Calculated properties

TaSbO5 (Cc)
functional: HSE06
calculated E_g (direct): 4.25 eV
calculated band gap with SOC: 4.25 eV

ReIr3 (#194)
functional: r²SCAN
E_f: -0.14 eV/atom

Sr3GaN3 (#14), (100) facet
functional: the study of adsorption in HSE06 (starting from r2SCAN+rVV10's structures)
HSE06 adsorption energy of O: 0.62 eV
HSE06 adsorption energy of S: -1.26 eV
HSE06 adsorption energy of O relative to that of S: 1.88 eV

Ni9Zn2Ga6Al (#191)
functional: r²SCAN
mean atomic volume: 13.8 Å^3/atom

Ca3PtO6 (#148), (11-23) facet
functional: r²SCAN
surface energy: 1.04 J/m2

Rb31Ga(BF4)2Br24Cl6 (#160)
functional: r2SCAN+rVV10
mean atomic volume: 34.8 Å^3/atom

Hf2Pb2N (#164), (0001) facet
functional: r²SCAN
surface energy: 0.09 J/m2

CaZrN2 (#15)
functional: r²SCAN
bulk modulus B: 167 GPa

rock-salt magnesium sulfide
functional: G0W0@r2SCAN
calculated spin-orbit-corrected G0W0 minimum direct gap: 5.80 eV
calculated ΔE_g (direct minus fundamental, SOC-corrected G0W0): 0.94 eV

CaMgW2N4 (#164), (0001) facet
functional: r2SCAN+rVV10
remark: may be polar
surface energy: 3.88 J/m2

CsAgS (P4/nmm), (001) surface
functional: HSE06, as a correction to r2SCAN+rVV10
ionisation potential at the HSE06 level: 1.93 eV
hybrid-functional (HSE06) electron affinity at the most stable facet: -0.03 eV

ZnIn4Al2SiP8 (#3), (021) facet, another cut
functional: r2SCAN+rVV10
remark: may be polar
surface energy: 1.02 J/m2

calcium metatantalate (#60), (010) facet, against: InP
functional: HSE06, as a correction to r2SCAN
remark: about 0.6 eV less on a face of like energy
ionisation potential at the HSE06 level: 8.80 eV
E_vac − E_C (HSE06): 2.78 eV

VAl14 (#136), (101) facet
functional: r²SCAN
surface energy: 0.96 J/m2

Zn6Si5O16 (#217)
functional: r²SCAN
volumetric mass density: 3.72 g/cm^3
cohesive energy: 5.21 eV/atom

ZnTaO3 (#2)
functional: HSE06
calculated band gap E_g: 2.68 eV

Ag7CuMnGa7O8S8 (#1)
functional: HSE06
calculated E_g (direct): 0.47 eV

Si4O7Te (Cmc21)
functional: HSE06
calculated band gap E_g: 4.55 eV

Hf2Si3Se (#63)
functional: r2SCAN+rVV10
volumetric mass density: 8.46 g/cm^3
decomposition energy (negative if stable): 1 meV per atom
cohesive energy: 5.95 eV/atom
total DOS at the Fermi energy: 0.16 per eV per atom

In2Cr3O12 (#148)
functional: r²SCAN
E_f: -1.79 eV/atom

Hf3InPbB4 (P3m1)
functional: r²SCAN
bulk modulus B: 129 GPa

Ag3O(SO4) (#9)
functional: r²SCAN
volumetric mass density: 5.52 g/cm^3
decomposition energy (negative if stable): 82 meV per atom
cohesive energy: 3.59 eV/atom

LiCa3CoO6 (#167)
functional: HSE06
calculated band gap E_g: 1.80 eV

ZrVSi (#129), (001) facet
functional: PBEsol
work function: 3.00 eV

Pd5GaAs (#123)
functional: r²SCAN
volumetric mass density: 10.42 g/cm^3
decomposition energy (negative if stable): -17 meV per atom
cohesive energy: 4.25 eV/atom
total DOS at the Fermi energy: 0.12 per eV per atom

VP2O7 (I212121)
functional: r2SCAN+U
G: 40 GPa
modulus of elasticity: 94 GPa

La4Ni2GaSi3BrF (#160)
functional: a learned potential, on a structure that the potential relaxed and DFT didn't
MLIP-relaxed volume (no DFT relaxation): 22.00 Å^3/atom
E_f (MLIP energy and geometry, not DFT-relaxed): -1.309 eV/atom
ML-potential decomposition energy (negative if stable, structure relaxed by the potential and not by DFT): 58 meV per atom

Ba2SrIrO6 (#12)
functional: HSE06
calculated E_g (direct): 1.97 eV

Mg2NBr (#33)
functional: r²SCAN
bulk modulus B: 57 GPa

LiCaSb (Pnma)
functional: r2SCAN+rVV10
mean atomic volume: 24.3 Å^3/atom

Ba4Zn5As4O3 (#119), (116) facet
functional: r2SCAN+rVV10
surface energy: 0.87 J/m2

Mg4Be3ZnH16 (#6)
functional: HSEsol
net spin moment: 0.00 Bohr magnetons per atom